Calculated properties

diamond cubic silicon, nearest-neighbor B_Si–Fe_i pair, charge 0, spin 3/2, about C3v symmetry, nucleus: Si with 4 Si at 2.35 to 2.36 Å, 4.62 Å from the atom with the most spin, mean of 3 alike by HSE06 (remark: the isotropic part lacks core polarization) → smallest-magnitude principal value of the ²⁹Si hyperfine tensor -3.17 MHz, middle principal silicon-29 HFC value by magnitude -3.28 MHz, ²⁹Si A-tensor eigenvalue of greatest magnitude -4.58 MHz
4H-silicon carbide, nearest-neighbor V_Si–H_i pair, 4H polytype, charge -2, spin 1/2, on the quasi-cubic site of Si, about C1 symmetry, nucleus: Si with 4 C at 1.83 to 1.90 Å, 1.83 Å from the atom with the most spin, the higher in isotropic coupling's size of 2 such by HSE06 (remark: the isotropic part lacks core polarization) → smallest-magnitude principal value of the ²⁹Si hyperfine tensor 32.2 MHz, middle principal silicon-29 HFC value by magnitude 32.7 MHz, ²⁹Si A-tensor eigenvalue of greatest magnitude 34.3 MHz
sinoite (disilicon dinitride oxide), Al_Si defect, charge +1, spin 1, about C1 symmetry, nucleus: Si with 1 O at 1.61 Å and 3 N at 1.70 to 1.76 Å, 1.76 Å from the atom with the most spin by HSE06 (remark: the isotropic part lacks core polarization) → smallest-magnitude principal value of the ²⁹Si hyperfine tensor 12.2 MHz, middle principal silicon-29 HFC value by magnitude 12.8 MHz, ²⁹Si A-tensor eigenvalue of greatest magnitude 13.1 MHz
low quartz (silica), nearest-neighbor B_Si–Ga_Si pair, charge -1, spin 1/2, about C1 symmetry, nucleus: Si with 4 O at 1.60 to 1.63 Å, 3.17 Å from the atom with the most spin by HSE06 (remark: the isotropic part lacks core polarization) → smallest-magnitude principal value of the ²⁹Si hyperfine tensor 1.69 MHz, middle principal silicon-29 HFC value by magnitude 2.97 MHz, ²⁹Si A-tensor eigenvalue of greatest magnitude 3.22 MHz